Calculated properties

ordered GeSe0.25S0.75 [No. 2], N-for-S substitution (NS), ordered-alloy cell, site 2i, Ge coordination number 3, mean interatomic distance to these Ge atoms 2.44 Å; DFT-HSE06 (remark: may be too deep; a lower state may be missing; not checked against measurements); (0/-1) thermodynamic transition level above the valence band edge 0.15 eV; (0/-1) thermodynamic transition level below the conduction band edge 1.48 eV
As on Ga's site in free-standing monolayer GaSe; DFT-HSE06 (remark: a charge is only barely stable; such values missed their lab check); (+2/+1) thermodynamic transition level above the valence band edge 0.12 eV; (+2/+1) thermodynamic transition level below the conduction band edge 2.73 eV; vacuum-referenced (+2/+1) charge transition level -6.19 eV
β-Si3N4 [No. 176], Ta interstitial (Ta_i), total magnetic moment 3 μB for q = +2 and 2 μB for q = +1; HISS (remark: this method missed its lab check); (+2/+1) thermodynamic transition level above the valence band edge 3.79 eV; (+2/+1) thermodynamic transition level below the conduction band edge 2.84 eV
monoclinic ZrO2, Ta–Sc complex (TaZr–ScZr), most stable geometry for each charge state; HSEsol (remark: its two charges lie on unlike sites or axes; not checked against measurements); (0/-1) thermodynamic transition level above the valence band edge 4.86 eV; pressure coefficient of ε(0/-1) − E_V 23 meV/GPa; pressure coefficient of E_C − ε(0/-1) -16 meV/GPa
MgZn7Se8 [F-43m], Sc on Mg's site, an ordered alloy; r2SCAN with HSE06 band edges + a polaron self-interaction correction (remark: less sure for a partly filled d or f shell; the host's gap may be too narrow; this method missed its lab check); (+1/0) thermodynamic transition level above the valence band edge 2.42 eV; (+1/0) thermodynamic transition level below the conduction band edge 0.08 eV
alpha-Al2O3 [R-3c], Y on Al's site next to Zn on Al's site, in its lowest form at each charge; DD-r2SCAN (remark: not checked against measurements); (+1/0) thermodynamic transition level above the valence band edge 1.67 eV; pressure coefficient of ε(+1/0) − E_V -11 meV/GPa; pressure coefficient of E_C − ε(+1/0) 61 meV/GPa
C [Fd-3m], Y on C's site, net spin 1 μB at charge 0 and 0 μB at charge -1; DD-r2SCAN; (0/-1) thermodynamic transition level above the valence band edge 2.50 eV; (0/-1) thermodynamic transition level below the conduction band edge 3.08 eV
ordered Mg0.75Cd0.25Te [No. 215], Ta-for-Cd substitution (TaCd), chemically ordered alloy; G0W0@r2SCAN + r2SCAN+rVV10 relaxation energies (remark: spin-orbit coupling matters here, and is left out; less sure for a partly filled d or f shell; a charge may not be stable; an unsure finite-size correction; the host's gap may be too narrow; not converged with the cell's size; not checked against measurements); (+3/+2) thermodynamic transition level above the valence band edge 0.56 eV
baddeleyite-type HfO2, H–vacancy complex (H_i–v_O), on O bonded to 3 Hf at 2.08 Å on average, magnetization 1 μB per cell at charge 0 and 0 μB per cell at charge -1, not the lowest-energy form at charge -1; HISS (remark: one charge is never the lowest (negative U); this method missed its lab check); (0/-1) thermodynamic transition level above the valence band edge 5.89 eV; (0/-1) thermodynamic transition level below the conduction band edge 0.68 eV
ordered In0.25Al0.75As [No. 215], Ru-for-In substitution (RuIn), chemically ordered alloy; r2SCAN with HSE06 band edges (remark: less sure for a partly filled d or f shell); (+1/0) thermodynamic transition level above the valence band edge 0.94 eV; (+1/0) thermodynamic transition level below the conduction band edge 1.21 eV; (0/-1) thermodynamic transition level above the valence band edge 1.55 eV; (0/-1) thermodynamic transition level below the conduction band edge 0.60 eV
diamond cubic Si, Sn–Pt complex (SnSi–PtSi), most stable geometry for each charge state; DFT-HSE06 (remark: the spin is unsure); (0/-1) thermodynamic transition level above the valence band edge 1.00 eV; pressure coefficient of ε(0/-1) − E_V 5 meV/GPa; pressure coefficient of E_C − ε(0/-1) -22 meV/GPa
ordered Hf0.5Zr0.5O2 [No. 7], vacancy–Mg complex (VO–MgHf), on the O sublattice with 2 Hf and 1 Zr neighbours, average bond length 2.11 Å, total magnetization 0 μB for q = +2 and 1 μB for q = +1; DFT-HSE06 (remark: one charge is never the lowest (negative U)); (+2/+1) thermodynamic transition level above the valence band edge 1.32 eV; (+2/+1) thermodynamic transition level below the conduction band edge 4.30 eV
YAG (Y3Al5O12) [Ia-3d], Ir on Al's site, on the 16a site with 6 O neighbours at a mean 1.92 Å; r2SCAN with HSE06 band edges (remark: spin-orbit coupling matters here, and is left out; less sure for a partly filled d or f shell; the carriers may be the host's own; a charge may not be stable; the host's gap may be too narrow); (0/-2) thermodynamic transition level above the valence band edge 5.75 eV; (0/-2) thermodynamic transition level below the conduction band edge 0.50 eV
rhombohedral BaTiO3 [No. 160], Er-for-Ti substitution (ErTi); DD-RSH-CAM (remark: this method missed its lab check; 4f levels left out); (+1/-1) thermodynamic transition level above the valence band edge 1.34 eV; (+1/-1) thermodynamic transition level below the conduction band edge 3.85 eV
ordered Ga0.875Al0.125As [No. 216], I-for-As substitution (IAs), ordered alloy, 16e site, 1 Al + 3 Ga neighbours at a mean 2.45 Å; DFT-HSE06 (remark: spin-orbit coupling matters here, and is left out); (+2/0) thermodynamic transition level above the valence band edge 1.42 eV; (+2/0) thermodynamic transition level below the conduction band edge 0.06 eV
rhombohedral LaAlO3 [No. 167], Pb-for-Al substitution (PbAl); G0W0@r2SCAN + r2SCAN relaxation energies (remark: spin-orbit coupling matters here, and is left out; r2SCAN misplaces the host's 4f levels; the host's gap may be too narrow; not converged with the cell's size; not checked against measurements); (+1/-1) thermodynamic transition level above the valence band edge 4.03 eV
β-Ga2O3 [No. 12], vacancy–Li complex (VO–LiGa), CN(Ga site) = 6 O at 2.00 Å on average, CN(O site) = 3 Ga at 1.87 Å on average, total moment 1 μ_B in the -1 charge state and 0 μ_B in the -2 charge state, using the metastable structure of the -1 charge state; DFT-HSE06 (remark: one charge is never the lowest (negative U)); (-1/-2) thermodynamic transition level above the valence band edge 2.57 eV; (-1/-2) thermodynamic transition level below the conduction band edge 1.64 eV
As substitutional at the Se site of freestanding single-layer 1T-HfSe2; rev-vdW-DF2 (remark: depends on the cell's size; one charge is never the lowest in HSE06 (negative U); such values missed their lab check); (+1/0) thermodynamic transition level above the valence band edge -0.52 eV; (+1/0) thermodynamic transition level below the conduction band edge 1.09 eV; vacuum-referenced (+1/0) charge transition level -6.21 eV
wurtzite AlN [P63mc], Sb on N's site, net spin 3 μB at charge +3 and 2 μB at charge +2; DD-r2SCAN (remark: the spin is unsure); (+3/+2) thermodynamic transition level above the valence band edge 1.32 eV; (+3/+2) thermodynamic transition level below the conduction band edge 5.33 eV
OH on S's site in free-standing monolayer GeS (puckered); rev-vdW-DF2 (remark: such values missed their lab check); (+1/0) thermodynamic transition level above the valence band edge 0.71 eV; (+1/0) thermodynamic transition level below the conduction band edge 0.95 eV; vacuum-referenced (+1/0) charge transition level -4.45 eV; (0/-1) thermodynamic transition level above the valence band edge 1.14 eV; (0/-1) thermodynamic transition level below the conduction band edge 0.51 eV; vacuum-referenced (0/-1) charge transition level -4.01 eV
rutile GeO2, C-for-O substitution (CO); DFT-HSE06 (remark: an unsure finite-size correction; the host's gap may be too narrow); (+6/+4) thermodynamic transition level above the valence band edge 1.44 eV; (+6/+4) thermodynamic transition level below the conduction band edge 2.33 eV
ceria (CeO2), Rh-for-Ce substitution (RhCe); DFT-HSE06 (remark: less sure for a partly filled d or f shell; r2SCAN misplaces the host's 4f levels; the host's gap may be too narrow); (+6/+5) thermodynamic transition level above the valence band edge 0.79 eV; (+6/+5) thermodynamic transition level below the conduction band edge 2.84 eV; (+5/+4) thermodynamic transition level above the valence band edge 1.04 eV; (+5/+4) thermodynamic transition level below the conduction band edge 2.59 eV; (+4/0) thermodynamic transition level above the valence band edge 1.67 eV; (+4/0) thermodynamic transition level below the conduction band edge 1.96 eV
α-quartz SiO2 [P3221], P on Si's site next to P on Si's site, net spin 1 μB at charge +1 and 0 μB at charge 0; DFT-HSE06 (remark: one charge is never the lowest (negative U)); (+1/0) thermodynamic transition level above the valence band edge 3.66 eV; (+1/0) thermodynamic transition level below the conduction band edge 4.16 eV
rutile SnO2, Zn–Al complex (ZnSn–AlSn), most stable geometry for each charge state; DD-r2SCAN (remark: the pair may not be bound; not checked against measurements); (-2/-3) thermodynamic transition level above the valence band edge 2.87 eV; pressure coefficient of ε(-2/-3) − E_V 5 meV/GPa; pressure coefficient of E_C − ε(-2/-3) 48 meV/GPa
ferroelectric LiTaO3 [R3c], Mn on Ta's site; G0W0@r2SCAN + r2SCAN relaxation energies (remark: less sure for a partly filled d or f shell; a charge may not be stable; the host's gap is unsure; a doubtful quasiparticle; not converged with the cell's size; not checked against measurements); (+2/+1) thermodynamic transition level above the valence band edge 0.99 eV
luzonite Ga0.75Al0.25As, Cu-for-Ga substitution (CuGa), chemically ordered alloy; DD-RSH-CAM (remark: may be too deep; less sure for a partly filled d or f shell; this method missed its lab check); (0/-1) thermodynamic transition level above the valence band edge 0.04 eV; (0/-1) thermodynamic transition level below the conduction band edge 1.85 eV; (-1/-2) thermodynamic transition level above the valence band edge 1.13 eV; (-1/-2) thermodynamic transition level below the conduction band edge 0.76 eV
ordered inverse spinel Zn2SnO4 [No. 91], Sr-for-Zn substitution (SrZn), 4c Wyckoff site, 4 O neighbors, mean distance 1.99 Å; r2SCAN with HSE06 band edges + a polaron self-interaction correction (remark: may be too deep; the host's gap may be too narrow); (+1/0) thermodynamic transition level above the valence band edge 0.59 eV; (+1/0) thermodynamic transition level below the conduction band edge 2.68 eV
zinc blende Si0.5Ge0.5 [No. 216], Cu-for-Si substitution (CuSi), chemically ordered alloy, total spin moment of 1 μ_B in the -2 charge state and 0 μ_B in the -3 charge state; HISS (remark: this method missed its lab check); (-2/-3) thermodynamic transition level above the valence band edge 1.22 eV; (-2/-3) thermodynamic transition level below the conduction band edge 0.13 eV
4H-SiC, O–Al complex (OC–AlSi), most stable geometry for each charge state; DFT-HSE06 (remark: not checked against measurements); (+1/0) thermodynamic transition level above the valence band edge 2.57 eV; pressure coefficient of ε(+1/0) − E_V 20 meV/GPa; pressure coefficient of E_C − ε(+1/0) -18 meV/GPa
2H-MoSe2 [P63/mmc], interstitial Co; DFT-HSE06 (remark: a lower state may be missing; less sure for a partly filled d or f shell; a charge may not be stable; this method missed its lab check); (+1/0) thermodynamic transition level above the valence band edge 1.10 eV; (+1/0) thermodynamic transition level below the conduction band edge 0.31 eV; (0/-1) thermodynamic transition level above the valence band edge 1.30 eV; (0/-1) thermodynamic transition level below the conduction band edge 0.11 eV
rhombohedral MoS2, Sc-for-Mo substitution (ScMo); G0W0@r2SCAN + r2SCAN+rVV10 relaxation energies (remark: less sure for a partly filled d or f shell; not converged with the cell's size; not checked against measurements); (-1/-2) thermodynamic transition level above the valence band edge 0.88 eV
monoclinic As2Se3 [No. 14], Cd-for-As substitution (CdAs), site 4e (3 × Se, mean bond length 2.42 Å); DD-RSH-CAM (remark: a charge may not be stable; this method missed its lab check); (+3/+1) thermodynamic transition level above the valence band edge 0.22 eV; (+3/+1) thermodynamic transition level below the conduction band edge 1.93 eV